ZrO2 in the monoclinic P21/c phase with cation-site fractions of 6.25% La and 6.25% Al and a compensating O-site vacancy fraction of 3.12%, fully relaxed, single Zr28La2Al2O62 SQS by r2SCAN+rVV10 → mean static dielectric constant at fixed strain 20.3, smallest principal value of εr^S (static) 17.5, intermediate principal low-frequency dielectric constant at constant strain, ionic plus electronic 20.9, maximum principal value of the clamped static dielectric tensor (constant strain) 22.6
polar orthorhombic (Pca2_1) Hf0.5Zr0.5O2, Al on 12.5% of cation sites, Si on 6.25% of cation sites, compensating O vacancies on 3.12% of O sites, fully relaxed, single Hf13Zr13Al4Si2O62 SQS by r2SCAN+rVV10 (remark: the polar phase is strongly distorted) → mean static dielectric constant at fixed strain 24.5, static k value along the long a-axis at fixed strain 20.0, b-axis static k value at fixed strain 25.7, static dielectric constant parallel to the polarization axis c at constant strain 27.8
monoclinic (P21/c) HfO2 with Gd on 12.5% of the cation sites, Ti on 6.25% of the cation sites and compensating vacancies on 3.12% of the O sites, stress-free, one quasi-random Hf26Gd4Ti2O62 cell by r2SCAN+rVV10 → mean static dielectric constant at fixed strain 18.6, smallest principal value of εr^S (static) 15.0, intermediate principal low-frequency dielectric constant at constant strain, ionic plus electronic 19.1, maximum principal value of the clamped static dielectric tensor (constant strain) 21.6
Ca-doped m-HfO2 (P21/c), 6.25 cat% Ca, with 3.12% compensating O vacancies, fully relaxed, single Hf30Ca2O62 SQS by r2SCAN → mean static dielectric constant at fixed strain 17.3, smallest principal value of εr^S (static) 14.8, intermediate principal low-frequency dielectric constant at constant strain, ionic plus electronic 18.0, maximum principal value of the clamped static dielectric tensor (constant strain) 19.1
Y-substituted ZrO2 in the monoclinic P21/c structure (6.25% of cation sites, filled layer by layer in adjacent planes normal to the polar phase's c axis) with charge-balancing vacancies on 1.56% of the O sublattice, no external stress, supercell composition Zr30Y2O63 by r2SCAN → mean static dielectric constant at fixed strain 19.7, ⟨ε∞⟩ 4.76, smallest principal value of εr^S (static) 16.7, intermediate principal low-frequency dielectric constant at constant strain, ionic plus electronic 20.4, maximum principal value of the clamped static dielectric tensor (constant strain) 22.1
Pca2₁ Hf0.25Zr0.75O2 with 6.25% Ge on the cation sites, fully relaxed, single Zr23Hf7Ge2O64 SQS by LDA → mean static dielectric constant at fixed strain 24.9, static k value along the long a-axis at fixed strain 20.3, b-axis static k value at fixed strain 27.1, static dielectric constant parallel to the polarization axis c at constant strain 27.3
P42/nmc-phase ZrO2 whose cation sites are 6.25% Cr and whose O sites are 1.56% vacant, the vacancies compensating the dopant, fully relaxed, single Zr30Cr2O63 SQS by PBEsol (remark: the same calculation in r2SCAN+rVV10 missed its lab check) → mean static dielectric constant at fixed strain 54.9, smallest principal value of εr^S (static) 20.4, intermediate principal low-frequency dielectric constant at constant strain, ionic plus electronic 69.5, maximum principal value of the clamped static dielectric tensor (constant strain) 74.8
tetragonal (P42/nmc) ZrO2 with Ba on 3.12% of the cation sites and compensating vacancies on 1.56% of the O sites, clamped to the polar phase's (111) plane at -3% biaxial strain, in its own lowest orientation, one quasi-random Zr31BaO63 cell by PBEsol (remark: the same calculation in r2SCAN+rVV10 missed its lab check; the tetragonal cell is distorted, and is tetragonal only on average) → mean static dielectric constant at fixed strain 35.8, zero-frequency out-of-plane permittivity, strain-clamped, with the fourfold axis roughly 55° from the film normal 45.8, smallest principal value of εr^S (static) 19.2, intermediate principal low-frequency dielectric constant at constant strain, ionic plus electronic 32.7, maximum principal value of the clamped static dielectric tensor (constant strain) 55.6
Ti-doped m-HfO2 (P21/c), 12.5 cat% Ti, in-plane cell vectors of the polar phase's (111) plane scaled by 0% biaxial strain, own orientation of lowest energy, one special quasi-random Hf28Ti4O64 cell by r2SCAN+rVV10 (remark: not checked against measurements; the monoclinic phase is strongly distorted) → mean static dielectric constant at fixed strain 28.4, static out-of-plane κ at fixed strain, long axis ≈55° and twofold axis ≈55° from the film normal, normal within its acute angle 24.7, ⟨ε∞⟩ 4.78, smallest principal value of εr^S (static) 16.8, intermediate principal low-frequency dielectric constant at constant strain, ionic plus electronic 27.7, maximum principal value of the clamped static dielectric tensor (constant strain) 40.7
P42/nmc-phase Hf0.5Zr0.5O2 whose cation sites are 6.25% Al and whose O sites are 1.56% vacant, the vacancies compensating the dopant, in-plane cell vectors of the polar phase's (001) plane scaled by -1% biaxial strain, own orientation of lowest energy, one special quasi-random Hf15Zr15Al2O63 cell by PBEsol (remark: the same calculation in r2SCAN+rVV10 missed its lab check; functionals disagree widely) → mean static dielectric constant at fixed strain 71.6, zero-frequency out-of-plane permittivity, strain-clamped, with in-plane fourfold axis 78.7, smallest principal value of εr^S (static) 19.5, intermediate principal low-frequency dielectric constant at constant strain, ionic plus electronic 64.5, maximum principal value of the clamped static dielectric tensor (constant strain) 130.9
polar Pca2₁ Hf0.5Zr0.5O2 containing Sc on 6.25% of cation sites together with compensating O-site vacancies on 1.56% of O sites, (111)-oriented film at +1% biaxial strain, single Hf15Zr15Sc2O63 special quasirandom structure by r2SCAN (remark: not checked against measurements) → mean static dielectric constant at fixed strain 24.7, through-thickness static dielectric constant at fixed strain 23.5, ⟨ε∞⟩ 4.82, static k value along the long a-axis at fixed strain 20.9, b-axis static k value at fixed strain 26.2, static dielectric constant parallel to the polarization axis c at constant strain 26.9
tetragonal (P42/nmc) Hf0.5Zr0.5O2 with Gd on 3.12% of the cation sites, Ga on 3.12% of the cation sites and compensating vacancies on 1.56% of the O sites, stress-free, one quasi-random Hf15Zr15GdGaO63 cell by r2SCAN+rVV10 (remark: this method missed its lab check; the tetragonal cell is distorted, and is tetragonal only on average) → mean static dielectric constant at fixed strain 47.0, smallest principal value of εr^S (static) 18.9, intermediate principal low-frequency dielectric constant at constant strain, ionic plus electronic 43.9, maximum principal value of the clamped static dielectric tensor (constant strain) 78.0
La/F co-substituted polar orthorhombic HfO2, La at 3.12% of the cation sublattice and F at 1.56% of the anion sublattice, fully relaxed, single Hf31LaO63F SQS by HSE06 → mean static dielectric constant at fixed strain 21.2, static k value along the long a-axis at fixed strain 18.8, b-axis static k value at fixed strain 22.8, static dielectric constant parallel to the polarization axis c at constant strain 21.9
polar Pca2₁ HfO2 containing Mg on 3.12% of cation sites together with compensating O-site vacancies on 1.56% of O sites, (001)-oriented film at -1% biaxial strain, single Hf31MgO63 special quasirandom structure by LDA (remark: not checked against measurements) → mean static dielectric constant at fixed strain 20.2, through-thickness static dielectric constant at fixed strain 21.0, ⟨ε∞⟩ 5.09, static k value along the long a-axis at fixed strain 18.1, b-axis static k value at fixed strain 21.7, static dielectric constant parallel to the polarization axis c at constant strain 21.0
polar orthorhombic (Pca21) Hf0.5Zr0.5O2 with Ba on 3.12% of the cation sites and compensating vacancies on 1.56% of the O sites, (111) film at +2% biaxial strain, one quasi-random Zr16Hf15BaO63 cell by r2SCAN (remark: not checked against measurements) → mean static dielectric constant at fixed strain 26.9, through-thickness static dielectric constant at fixed strain 24.9, ⟨ε∞⟩ 4.83, static k value along the long a-axis at fixed strain 22.3, b-axis static k value at fixed strain 28.7, static dielectric constant parallel to the polarization axis c at constant strain 29.6
monoclinic (P21/c) ZrO2 with Y on 6.25% of the cation sites, Sc on 6.25% of the cation sites and compensating vacancies on 3.12% of the O sites, stress-free, one quasi-random Zr28Y2Sc2O62 cell by PBEsol → mean static dielectric constant at fixed strain 19.9, smallest principal value of εr^S (static) 17.3, intermediate principal low-frequency dielectric constant at constant strain, ionic plus electronic 20.4, maximum principal value of the clamped static dielectric tensor (constant strain) 22.1